{"formula": "film of ZrSi on Si(111), with segregated B", "xc": "r2SCAN", "interface energy [J/m²]": 0.97}
{"formula": "Ir(001) deposited on Li2CO3(001) (zabuyelite type)", "xc": "r²SCAN+rVV10", "remark": "this method failed a lab check: a work of adhesion's change between two substrates", "work of separation (WoS) [J/m²]": 0.51, "interfacial work of adhesion (bounded above by 2γ of the metal) [J/m²]": 0.51, "wetting angle θ [°]": 149}
{"formula": "Cu2SnTe3(010) [Imm2]/GeS(100) [Pnma] interface", "xc": "r²SCAN+rVV10", "smallest cross-interface atomic separation [angstrom]": 2.61, "interface dipole (ID) [eV]": 0.19}
{"formula": "R-3 NaBiO3(0001) on C2/m NiPS3(001)", "xc": "r²SCAN+rVV10 with HSE06 band edges", "Ev(film) - Ev(substrate) [eV]": -0.98, "Ec(film) - Ec(substrate) [eV]": -1.34}
{"formula": "HgCdTe2(001) [P-4m2] [zincblende (100)] covered by RbN3(001) [I4/mcm]", "xc": "r²SCAN+rVV10 with HSE06 band edges", "Ev(film) - Ev(substrate) [eV]": -1.75, "Ec(film) - Ec(substrate) [eV]": 3.38}
{"formula": "K0.5Ag0.5TaO3/CaZrO3 on SrTiO3(001)", "xc": "a dielectric-dependent hybrid with spin–orbit coupling", "remark": "this method failed a lab check: barrier for electrons", "Ec(second layer) - Ec(first layer) [eV]": 2.098}
{"formula": "LiRhO2(0001) [R-3m]/AlP(110) [F-43m] interface", "xc": "r²SCAN+rVV10", "work of interfacial separation [J/m²]": 0.77, "smallest cross-interface atomic separation [angstrom]": 1.86, "interface dipole (ID) [eV]": -3.39}
{"formula": "crystalline NbScC2 on an a-Al2O3 substrate, with 4.5 interfacial O atoms per nm²", "xc": "r2SCAN", "remark": "a learned potential made the glass; this method failed its lab check", "eWF [eV]": 3.631}
{"formula": "β-Al0.25In0.5Ga1.25O3/β-In0.25Ga1.75O3 on β-Ga2O3(010)", "xc": "a dielectric-dependent hybrid with spin–orbit coupling", "remark": "this method failed a lab check: barrier for holes", "Ev(first layer) - Ev(second layer) [eV]": 0.170}
{"formula": "I4/mmm TiAl3(101) on Fm-3m BaS(100)", "xc": "r²SCAN+rVV10 with HSE06 band edges", "remark": "this method failed a lab check: a barrier's change between two metals on one substrate", "electron Schottky barrier [eV]": 0.31, "hole Schottky barrier [eV]": 2.75}
{"formula": "film of Sc3Si5 on diamond(110)", "xc": "r²SCAN with HSE06 band edges", "remark": "this method failed its lab check", "electron Schottky barrier [eV]": 4.27, "hole Schottky barrier [eV]": 1.02}
{"formula": "a-Al0.9Sc0.1O1.5 gate dielectric on 4H-SiC", "xc": "dielectric-dependent PBE0", "remark": "a learned potential made the glass", "calculated insulator bandgap Eg [eV]": 7.000}
{"formula": "crystalline Al3W on an a-HfO2 substrate, with 4.5 interfacial O atoms per nm²", "xc": "r2SCAN", "remark": "a learned potential made the glass; this method failed its lab check", "eWF [eV]": 3.599}
{"formula": "GeAsSe(001) [Pnna]/FeAs2(010) [Pnnm] interface", "xc": "r²SCAN+rVV10", "work of interfacial separation [J/m²]": 0.28, "smallest cross-interface atomic separation [angstrom]": 3.33, "interface dipole (ID) [eV]": -0.11}
{"formula": "amorphous Si0.9Tm0.1O1.95 on 4H-SiC", "xc": "r²SCAN with hybrid band edges", "remark": "a learned potential made the glass; 4f levels left out", "Ev(semiconductor) - Ev(insulator) [eV]": 3.05}
{"formula": "Ru(10-11) [P6_3/mmc]/SrTa4O11(10-12) [P6_322] interface", "xc": "r²SCAN+rVV10", "smallest cross-interface atomic separation [angstrom]": 1.98}